First-principles data

| Formula | Case | Method | Remark | Free energy of the product complex with respect to the isolated reactants at 25 °C [kJ/mol] |
|---|---|---|---|---|
| the aqueous cleavage of the B-N bond of B(NH2)2-NHB(NH2)2 (a cluster model of boron nitride) by OH⁻ | 3 further explicit waters, etchant at 1 mol/L, associative path | ωB97M-V/C-PCM//B3LYP-D4 | this method missed its lab check | 3.6 |
| the aqueous cleavage of the Ga-O bond of GaF2(H2O)-OGa(OH)2(H2O) (a cluster model of Ga2O3) by water | 3 further explicit waters, in pure water, hydrolysis | ωB97M-V/C-PCM//B3LYP-D4 | this method missed its lab check; includes the metal's uptake of water; the metal may hold too few waters; forms with a further bridge, which can be much lower, were left out | -24.6 |
| aqueous-phase scission of the niobium–oxygen bond in NbO(OH)2-ONbO(OH)2 (a molecular model for Nb2O5) by the OH⁻ ion | with 3 extra water molecules treated explicitly, 1 mol L⁻¹ etchant, via hydrolysis | ωB97M-V/SMD//B3LYP-D4 | this method missed its lab check; includes the metal's uptake of water; the metal may hold too few waters; forms with a further bridge, which can be much lower, were left out | -57.7 |
| the aqueous cleavage of the Ge-Ge bond of Ge(OH)2-Ge on an edge of a ten-atom cage cut from germanium and capped with H, as on a (100) face (a cluster model of germanium) by F⁻ | 3 further explicit waters, etchant at 1 mol/L, associative path | ωB97M-V/SMD//B3LYP-D4 | this method missed its lab check | 59.0 |
| the aqueous cleavage of the In-O bond of In(OH)2(H2O)-OSn(OH)3 (a cluster model of an oxide of In, Ga, Zn or Sn, such as IGZO or ITO) by HF2⁻ | 3 further explicit waters, etchant at 1 mol/L, a path on which the metal first binds the new group | r2SCAN-D4/SMD//B3LYP-D4 | this method missed its lab check; includes the metal's uptake of water; the metal may hold too few waters; forms with a further bridge, which can be much lower, were left out | -130.5 |
| NH3-promoted aqueous Ge-Ge hydrolysis in germanium modeled as the Ge(OH)3-GeH3 cluster | associative attack at 1 molar etchant, with 3 more water molecules included explicitly | ωB97M-V/SMD//B3LYP-D4 | this method missed its lab check | 33.3 |
| Ti–N bond cleavage in Ti(OH)3-NHTi(OH)3 (a cluster model of an oxidized titanium nitride surface) by HF2⁻ in aqueous solution | 3 additional explicit H₂O, etchant at 1 mol L⁻¹, path starting with binding of the new group at the metal center | ωB97M-V/C-PCM//B3LYP-D4 | this method missed its lab check; includes the metal's uptake of water; the metal may hold too few waters; forms with a further bridge, which can be much lower, were left out | -156.2 |
| aqueous-phase scission of the silicon–germanium bond in SiH(GeH3)(OH)-GeH3 (a molecular model for SiGe) by the NH2O⁻ ion | associative attack at 1 molar etchant, with 3 more water molecules included explicitly | r2SCAN-D4/SMD//B3LYP-D4 | this method missed its lab check | -85.2 |
| aqueous cleavage of the Al-O bond of Al(OH)2(H2O)-OSi(OH)3 (a cluster model of a silicate of Al) by two HF | 3 extra explicit H2O, [preassociated etchant] = 1 M, via initial coordination of the entering group to the metal | ωB97M-V/SMD//B3LYP-D4 | this method missed its lab check; includes the metal's uptake of water; the metal may hold too few waters; forms with a further bridge, which can be much lower, were left out | -84.7 |
| reaction SiH(SiH3)2-SiH3 + OH⁻ (Si-Si cleavage, aqueous, Si cluster model) | associative attack at 1 molar etchant, with 2 more water molecules included explicitly | r2SCAN-D4/SMD//B3LYP-D4 | this method missed its lab check | -55.7 |
| the aqueous cleavage of the Ta-O bond of TaO(OH)2-OTaO(OH)2 (a cluster model of Ta2O5) by H2PO4⁻ | 3 further explicit waters, etchant at 1 mol/L, a path on which the metal first binds the new group | PBE0-D3(BJ)/SMD//B3LYP-D4 | this method missed its lab check; includes the metal's uptake of water; the metal may hold too few waters; forms with a further bridge, which can be much lower, were left out | -65.2 |
| acid hydrolysis of the Al–As bond in the AlAs cluster model AlCl2(H2O)-AsH2 by aqueous H3O⁺ | with 3 extra water molecules treated explicitly, 1 mol L⁻¹ etchant, via hydrolysis | r2SCAN-D4/SMD//B3LYP-D4 | this method missed its lab check; includes the metal's uptake of water; the metal may hold too few waters | -84.3 |